1. NiC2O4 (P21/c): HSE06 HSE06 bulk modulus 58 GPa, HSE06 shear modulus G 42 GPa, E (HSE06) 101 GPa